{"compound": "BiSbTe3", "space_group": "P21/m, monoclinic", "system": "+1% biaxial strain in the (001) plane", "method": "LDA", "remark": "doubtful: the gap is so narrow that the bands may be crossed or inverted", "calculated direct gap E_g,dir [eV]": 0.049}